When the 193Ir Mössbauer spectrum of Ir6In5B2 (P-62m) is calculated with r2SCAN meta-GGA, the iridium quadrupole splitting Δ is -4.73 mm/s, the iridium electric field gradient (Vzz) is -28.0 ×10²¹ V/m² and the Ir quadrupolar asymmetry parameter ηQ is 0.77. We ran r2SCAN meta-GGA on the 193Ir Mössbauer spectrum of tetragonal IrAu8 (I4/mmm) and found that its iridium quadrupole splitting Δ is 0.43 mm/s, its iridium electric field gradient (Vzz) is 2.79 ×10²¹ V/m² and its Ir quadrupolar asymmetry parameter ηQ is 0.00. When the 197Au Mössbauer spectrum of trigonal Pd3Au2Bi (P-3m1) is calculated with r2SCAN meta-GGA, the gold quadrupole splitting Δ is -0.08 mm/s, the gold electric field gradient (Vzz) is -0.71 ×10²¹ V/m² and the Au quadrupolar asymmetry parameter ηQ is 0.00. When the 197Au Mössbauer spectrum of orthorhombic FrAuS2 (Cmcm) is calculated with r2SCAN+rVV10, the gold quadrupole splitting Δ is 2.54 mm/s, the gold electric field gradient (Vzz) is 23.0 ×10²¹ V/m² and the Au quadrupolar asymmetry parameter ηQ is 0.51. When the 193Ir Mössbauer spectrum of IrPt2Zn8 (Immm) is calculated with r2SCAN meta-GGA, the iridium quadrupole splitting Δ is -1.63 mm/s, the iridium electric field gradient (Vzz) is -10.5 ×10²¹ V/m² and the Ir quadrupolar asymmetry parameter ηQ is 0.25. We ran r2SCAN meta-GGA on the 197Au Mössbauer spectrum of orthorhombic Sc7Au2S2 (Imm2) and found that its gold quadrupole splitting Δ is 2.83 mm/s, its gold electric field gradient (Vzz) is 24.3 ×10²¹ V/m² and its Au quadrupolar asymmetry parameter ηQ is 0.79. When the 193Ir Mössbauer spectrum of rhombohedral Sr3ScIrO6 (R-3c) is calculated with r2SCAN meta-GGA, the iridium quadrupole splitting Δ is 0.71 mm/s, the iridium electric field gradient (Vzz) is 4.58 ×10²¹ V/m² and the Ir quadrupolar asymmetry parameter ηQ is 0.00. We ran r2SCAN meta-GGA on the 197Au Mössbauer spectrum of Ta2Nb3Au (P4/mmm) and found that its gold quadrupole splitting Δ is -1.45 mm/s, its gold electric field gradient (Vzz) is -13.6 ×10²¹ V/m² and its Au quadrupolar asymmetry parameter ηQ is 0.00. We ran r2SCAN meta-GGA on the 193Ir Mössbauer spectrum of tetragonal Sr2IrCu3Sn4 (P-4m2) and found that its iridium quadrupole splitting Δ is -0.48 mm/s, its iridium electric field gradient (Vzz) is -3.13 ×10²¹ V/m² and its Ir quadrupolar asymmetry parameter ηQ is 0.00. When the 197Au Mössbauer spectrum of tetragonal Rh5AuIn4 (P4/mmm) is calculated with r2SCAN meta-GGA, the gold quadrupole splitting Δ is 0.13 mm/s, the gold electric field gradient (Vzz) is 1.19 ×10²¹ V/m² and the Au quadrupolar asymmetry parameter ηQ is 0.00. We ran r2SCAN meta-GGA on the 193Ir Mössbauer spectrum of orthorhombic NiRu4Ir (Amm2) and found that its iridium quadrupole splitting Δ is 0.22 mm/s, its iridium electric field gradient (Vzz) is 1.43 ×10²¹ V/m² and its Ir quadrupolar asymmetry parameter ηQ is 0.09. When the 193Ir Mössbauer spectrum of trigonal SrAlIrO6 (P312) is calculated with r2SCAN meta-GGA, the iridium quadrupole splitting Δ is 1.72 mm/s, the iridium electric field gradient (Vzz) is 10.1 ×10²¹ V/m² and the Ir quadrupolar asymmetry parameter ηQ is 0.80. When the 197Au Mössbauer spectrum of Sr2AuSn6 (Amm2) is calculated with r2SCAN meta-GGA, the gold quadrupole splitting Δ is -0.97 mm/s, the gold electric field gradient (Vzz) is -9.05 ×10²¹ V/m² and the Au quadrupolar asymmetry parameter ηQ is 0.20. When the 193Ir Mössbauer spectrum of tetragonal WNiIr2 (I4/mmm) is calculated with r2SCAN meta-GGA, the iridium quadrupole splitting Δ is 0.54 mm/s, the iridium electric field gradient (Vzz) is 3.51 ×10²¹ V/m² and the Ir quadrupolar asymmetry parameter ηQ is 0.00. When the 197Au Mössbauer spectrum of hexagonal BaAgAu (P-6m2) is calculated with r2SCAN meta-GGA, the gold quadrupole splitting Δ is 2.59 mm/s, the gold electric field gradient (Vzz) is 24.4 ×10²¹ V/m² and the Au quadrupolar asymmetry parameter ηQ is 0.00. We ran r2SCAN+rVV10 on the 197Au Mössbauer spectrum of triclinic AuAsAt (P-1) and found that its gold quadrupole splitting Δ is 1.94 mm/s, its gold electric field gradient (Vzz) is 17.1 ×10²¹ V/m² and its Au quadrupolar asymmetry parameter ηQ is 0.68.